DFT results

cubic cadmium monosulfide in F-43m, cubic, tin substituting for sulfur (Sn_S) / DFT-r2SCAN / distance from the Sn atom to its nearest neighbour, S (charge +4) 2.60 Å / displacement of the Sn atom from the lattice site (charge +4) 1.99 Å
2H-WS2 in P63/mmc, Sn on W's site / r2SCAN+rVV10 (remark: this charge state isn't settled) / distance from the Sn atom to its nearest neighbour, S (charge 0) 2.50 Å / displacement of the Sn atom from the lattice site (charge 0) 0.07 Å
3R-moly disulfide, tin substituting for molybdenum (Sn_Mo) / DFT-HSE06 / distance from the Sn atom to its nearest neighbour, S (charge 0) 2.50 Å / displacement of the Sn atom from the lattice site (charge 0) 0.00 Å / distance from the Sn atom to its nearest neighbour, S (charge -1) 2.49 Å / displacement of the Sn atom from the lattice site (charge -1) 0.01 Å / distance from the Sn atom to its nearest neighbour, S (charge -2) 2.50 Å / displacement of the Sn atom from the lattice site (charge -2) 0.02 Å
1T-hafnium(IV) sulfide in P-3m1, trigonal, tin substituting for hafnium (Sn_Hf) / DFT-HSE06 / distance from the Sn atom to its nearest neighbour, S (charge 0) 2.55 Å / displacement of the Sn atom from the lattice site (charge 0) 0.00 Å / distance from the Sn atom to its nearest neighbour, S (charge -1) 2.58 Å / displacement of the Sn atom from the lattice site (charge -1) 0.00 Å